Simulation summary

Nb$_2$NPO (P2/m, monoclinic) by DFT-PBEsol -> mean Nb-site bond distance (CN = 4) 2.090 Å
NbSiO$_4$ (P2, monoclinic) by DFT-PBEsol -> mean Nb-site bond distance (CN = 4) 1.894 Å